Calculated properties

LDA gives FeIrNi6 (#123) a theoretical E_gap of 0.00 eV. r2SCAN predicts that Mg8S3Se4Te (#123) has a formation energy of -1.44 eV atom⁻¹. HSE06+D3 gives NbOBrI2 (#12) (pressurized to 2 GPa) a theoretical min. direct gap of 1.529 eV. LDA gives an isolated sheet of ScSbSe3 (remark: doubtful) a conduction band minimum below the vacuum level of 5.40 eV. MN12-SX predicts that 6H-zinc(II) sulfide (#186) ([11-20] axis strained uniaxially by +3%) has a theoretical E_gap of 3.01 eV. Experiment gives unstrained ZnS (6H, P63mc) a band gap of 3.84 eV. SevenNet-0 (machine-learned potential) predicts that Ti2TaRu (#40) has a lowest Γ-point phonon frequency excluding acoustic modes (imaginary reported as negative) of 43.16 cm⁻¹. DD-r²SCANH predicts that Ba3Sc4O9 (#146) (keeping the Sr3Sc4O9 lattice) has a theoretical min. direct gap of 6.080 eV. LDA predicts that LaPdIn2Si (#107) has a DOS within ~0.2 eV of EF of 0.311 states/eV per atom. MACE-MPA-0 (machine-learned potential) predicts that Li8SnSiO8 (#38) has a volume of 10.3 Å3/atom. EAM (force field) gives CoFe6 (#166) a volume of 11.7 Å3/atom. HSE06 gives Y2Pt2In (#127) ((001) in-plane biaxial strain of +3%) a theoretical E_gap of 0.00 eV. rev-vdW-DF2 predicts that Zr2NbSn2Se10 (#156) has a DOS within ~0.4 eV of EF of 0.249 states/eV per atom. MACE-MPA-0 (machine-learned potential) predicts that Sr2SO (#51) has a volume of 22.5 Å3/atom. LAK predicts that Co2In (P63/mmc) (remark: doubtful: it includes the strain energy of another functional's geometry) has a formation energy of 0.36 eV atom⁻¹. PET-OMAD-S (machine-learned potential) predicts that LiSc2BiO6 (#146) ((0001) in-plane biaxial strain of -0.75%) has a volume of 11.8 Å3/atom. HISS+SOC gives HfPo (#225) (remark: doubtful) an average electron speed at the Fermi level of 5.747 10⁵ m/s.